Calculated properties

According to DFT-PBEsol, the band of the Si-O stretch of O bonded to Mo and Si (mixed with the Mo-O stretch of O bonded to Mo and Si; motion of the slab's own bonds; one mode per cell) at the reacting site after the step O-H* + MoOCl4 → O-MoOCl3* + HCl on (101)-oriented alpha-cristobalite SiO2 with 4.9 Q3 Si-OH surface sites per nm² (in-plane cell area of 1.6 nm²) (remark: not checked against measurements; the product may have lower forms; rough, from few k-points) has an in-plane IR intensity per cell (x + y) of 160 km/mol.

At the r2SCAN + Landauer transport level, an asymmetric 88° GB with boundary planes (9 2 -1) and (-4 3 -19) in WSi2 with the C11b structure (remark: this method missed its lab check on pure metals' clean boundaries; a form of nearly equal energy has another resistance; sensitive to the cell, as the crystal has few channels) shows a RA product of 20.6 fΩ m², an average electron reflection coefficient, incident from the (9 2 -1) grain of 72.4 %, an average electron reflection coefficient, incident from the (-4 3 -19) grain of 76.7 % and an area-normalised Landauer conductance, G/A of 0.03619 ×10¹⁵ S/m².

According to r2SCAN+rVV10//rev-vdW-DF2, the dissociation of MoO(N(CH3)2)* into Mo(N(CH3)2)* and O* on the Mo(110) surface (remark: the same calculation in rev-vdW-DF2 missed its lab check; no saddle, as the path falls straight to the products) has a ΔE_max of the proposed path vs. adsorbed reactant of 0.42 eV.

According to RPBE ΔSCF on r2SCAN+rVV10 geometries, a surface Ni atom (bonded to 5 Si, and to 2 Si of the adsorbate; 0.3 Å above the adsorbate-free surface's top heavy atom) beside intact adsorbed Si2H6 on pristine NiSi(010) in the Pnma setting with b as the smallest lattice parameter (θ = 0.89 nm⁻²) (remark: its lab check passed, but had no case like this; the thin slab distorts; the surface is metastable, as it has a lower form; its calibration, in a metal, may not carry over; at best metastable, as a reacted form is lower) has a BE(Ni 2p3/2) relative to the Fermi edge with single-line experimental calibration of 853.44 eV.

According to transition-state theory on optB88-vdW//r2SCAN+rVV10 (no better than guessing on published processes), the initial uptake of GeH4 with no inhibitor on (2×1)-reconstructed Ge(100) with each dimer atom capped by a single H compared with amorphous SiO2 bearing 4.1 OH/nm² (10 Pa precursor partial pressure) (remark: r2SCAN+rVV10 missed its lab check on sticking probabilities; first steps on ideal surfaces, not a film's selectivity; one patch of a glass that a learned potential made; the reference surface relaxed to a lower form; the slab has a lower form; this approach missed its lab check on selectivity) has a log₁₀[r_uptake(H-terminated Ge)/r_uptake(SiO2)] at 400 °C of 0.1, a log₁₀[r_uptake(H-terminated Ge)/r_uptake(SiO2)] at 500 °C of 0.2 and a log₁₀[r_uptake(H-terminated Ge)/r_uptake(SiO2)] at 600 °C of 0.3.

According to RPBE on r2SCAN geometries, Al migration by the vacancy mechanism in Zr (space group P63/mmc) (on Zr's site, paired with a vacancy of Zr) (remark: not checked against measurements) has a migration barrier within the (001) plane of 1.01 eV, an upper bound on the barrier to 3D long-range migration, Em of 1.10 eV, a highest transition-state energy among the impurity hops, referenced to the ground-state impurity–vacancy complex of 1.01 eV and a solute–vacancy binding energy (positive = attractive) of -0.01 eV.

At the HSE06-D3(BJ)//r2SCAN+rVV10 level, H2O adsorbed on a full inhibitor layer of (diethylamino)trimethylsilane (bound by SiMe3(NEt2) + H* → SiC3H9* + C4H11N; 2.5 per nm²) on a-HfO2 (6.7 OH/nm²) (A = 1.19 nm² per cell) (remark: r2SCAN+rVV10 missed its lab check on layers' densities and losses; one patch of a glass that a learned potential made) shows an energy of molecular adsorption, with negative values meaning bound of -0.78 eV.

According to r2SCAN+rVV10, Ti(OMe)4 adsorbed on bare Ge(100), with buckled dimers (p(2×2)) (coverage 0.78 per nm², intact) has a shortest Ti_ads–Ge_surf bond distance of 2.84 Å, a shortest O_ads–Ge_surf bond distance of 2.02 Å, a largest change in titanium-oxygen bond length on adsorption of 0.218 Å and a largest change in carbon-oxygen bond length on adsorption of 0.035 Å.

At the DFT-HSE06 level, Pd on Al's site in wurtzite AlN (space group P63mc) (in its lowest form at each charge) (remark: it may have changed its form; not checked against measurements) shows a (0/-1) charge transition level above the VBM at -2% biaxial strain in the (001) plane of 2.714 eV.

According to RPBE//PBE0-D3(BJ), the gas-phase reaction AlH2(acac) → AlH(acac) + H (acac: acetylacetonate) (remark: not checked against measurements) has a ΔHr(T = 298 K) of 327.1 kJ/mol.

At the ωB97M-V//ωB97X-D3(BJ) level, gaseous RhBr2 (name: rhodium dibromide) (remark: not checked against measurements) shows an ionization energy without geometry relaxation of 9.92 eV, an E(neutral) − E(anion) with both at the neutral equilibrium geometry of 3.42 eV, an adiabatic EA of 3.55 eV and an E(neutral) − E(anion) at the anion's equilibrium geometry of 3.64 eV.

According to r2SCAN+rVV10//rev-vdW-DF2, the reaction Al(CH3CH(CH2)CH3)Cl2* → AlCl2* + CH3CH(CH2)CH3* on Al/Ir-terminated IrAl(110) (remark: the same calculation in rev-vdW-DF2 missed its lab check; an earlier saddle may be higher; the top lies below the separated reactants or products) has an activation barrier relative to the adsorbed reactant of -0.02 eV and a transition-state energy referenced to the vapor-phase reactant of -2.42 eV.